Calculated properties

r2SCAN+rVV10 gives a film of KHoS2(0001) on AgCuS(100) a W_sep of 0.638 J m-2, a minimum atom–atom distance between film and substrate of 2.48 angstrom and an interface dipole potential of -3.31 eV. r2SCAN+rVV10 with HSE06 band edges predicts that TiGe2(010) deposited on Al5C3N(0001) (remark: this method failed a lab check: a barrier's change between two metals on one substrate) has an electron Schottky barrier of 1.07 eV and a hole Schottky barrier of 1.23 eV. r2SCAN predicts that trigonal SrMgO2 (P3121) has a B_0 of 95 GPa. r2SCAN+rVV10 gives a film of SiC(110) (F-43m) on BaTiF6(11-20) a W_sep of 1.17 J m-2, a minimum atom–atom distance between film and substrate of 1.67 angstrom and an interface dipole potential of 1.40 eV. r2SCAN+rVV10 with HSE06 band edges gives the Ca4As2O(001)/BaSe3(001) heterojunction a hole barrier from Ca4As2O into BaSe3 of 0.372 eV and an electron barrier from BaSe3 into Ca4As2O of 0.374 eV. r2SCAN+rVV10 gives R32 Ni3S2(10-11) on R-3m Bi4Te3(10-11), fit 2 (remark: this method failed a lab check: work of separation) a W_sep of 0.804 J m-2. r2SCAN+rVV10 gives a film of TeO2(110) on Tm2O2S(0001) a W_sep of 0.760 J m-2, a minimum atom–atom distance between film and substrate of 2.23 angstrom and an interface dipole potential of -0.319 eV. a dielectric-dependent hybrid + SOC predicts that the SrZrO3–PbSnO3 heterointerface, (001) orientation, at the in-plane lattice constant of KNbO3 (remark: this method failed a lab check: barrier for electrons) has an electron barrier from SrZrO3 into PbSnO3 of -1.78 eV. r2SCAN+rVV10 gives a film of cubic LaAlO3(110) on YCrO3(100) a W_sep of 3.73 J m-2, a minimum atom–atom distance between film and substrate of 1.93 angstrom and an interface dipole potential of 0.197 eV. r2SCAN+rVV10 gives a film of hexagonal La(0001) on Ca2SnO4(010) (remark: this method failed a lab check: work of separation) a W_sep of 3.66 J m-2. r2SCAN+rVV10 gives a film of Be2C(111) on RbTbSe2(0001) a W_sep of 0.186 J m-2, a minimum atom–atom distance between film and substrate of 3.37 angstrom and an interface dipole potential of 0.454 eV. r2SCAN+rVV10 with HSE06 band edges gives Au(100) deposited on InSb(100) (remark: this method failed a lab check: a barrier's change between two metals on one substrate) an electron Schottky barrier of 0.145 eV and a hole Schottky barrier of 0.0715 eV. As measured, Au on InSb has a Schottky barrier for electrons of 0.17 eV and a Schottky barrier for holes of 0 eV (interface Fermi level relative to valence-band maximum). r2SCAN+rVV10 with HSE06 band edges gives P-6m2 MoP(10-11) on P21/c As2Se3(010) (remark: this method failed a lab check: a barrier's change between two metals on one substrate) an electron Schottky barrier of 1.26 eV and a hole Schottky barrier of 0.702 eV. r2SCAN+rVV10 with HSE06 band edges predicts that HgI2/HfS2 bilayer (remark: this method failed a lab check: barrier for holes) has a hole barrier from HfS2 into HgI2 of -0.409 eV. r2SCAN+rVV10 predicts that a film of Hf(0001) on Au(111), lattice match 2 has a W_sep of 3.98 J m-2, a minimum atom–atom distance between film and substrate of 2.67 angstrom and a work function of Hf minus that of Au of -0.709 eV. r2SCAN+rVV10 with HSE06 band edges gives W(110) on YOF(0001) (rhombohedral oxyfluoride structure) an electron Schottky barrier of 2.77 eV. r2SCAN+rVV10 with HSE06 band edges predicts that the MgTe2(110)/ZnSe(110) heterojunction has a hole barrier from MgTe2 into ZnSe of 0.533 eV and an electron barrier from ZnSe into MgTe2 of -0.0667 eV. r2SCAN+rVV10 gives a film of AgGaSe2(101) on Ba2PdF6(100) a W_sep of 0.656 J m-2, a minimum atom–atom distance between film and substrate of 1.93 angstrom and an interface dipole potential of 1.16 eV. r2SCAN with HSE06 band edges gives a PbSn/a-HfO2 stack (remark: a learned potential made the glass; doubtful) a hole Schottky barrier of 3.75 eV. r2SCAN+rVV10 predicts that Fm-3m TiC(100) on P-4m2 Ga2AsP(100) [zincblende (110)] (remark: this method failed a lab check: work of separation) has a W_sep of 1.32 J m-2. r2SCAN+rVV10 with HSE06 band edges gives Mg(0001) deposited on AlN(0001)A (remark: this method failed a lab check: a barrier's change between two metals on one substrate) an electron Schottky barrier of 2.34 eV and a hole Schottky barrier of 3.30 eV. In experiments on Mg on AlN, the Schottky barrier for electrons is 1.64 eV (film, counter-electrode). r2SCAN+rVV10 predicts that Fm-3m Al(100) on I41/amd Mg2NF(001) (remark: this method failed a lab check: work of separation) has a W_sep of 1.00 J m-2. r2SCAN+rVV10 gives F-43m GaP(110) on P21/c NdSe2(100) a W_sep of 0.364 J m-2, a minimum atom–atom distance between film and substrate of 2.30 angstrom and an interface dipole potential of -0.587 eV. r2SCAN+rVV10 gives a film of Al(111) on LaCuO2(11-20), lattice match 4 (remark: this method failed a lab check: work of separation) a W_sep of 1.18 J m-2.